{"formula": "single Ru_Si defect in the first atomic layer of Ni/Si-terminated NiSi(010)", "case": "ruthenium atom shifts off its nominal site on relaxing, crystal axes b < a < c", "xc": "rev-vdW-DF2", "remark": "a host atom moved far off its site", "height of Ru above the clean surface's top atoms [Å]": 0.34, "displacement of Ru from the lattice site [Å]": 0.85, "distance from Ru to the nearest Si [Å]": 2.38, "distance from Ru to the nearest Ni [Å]": 2.48, "Bader charge of Ru [e]": -0.44, "largest displacement of a host atom [Å]": 1.42}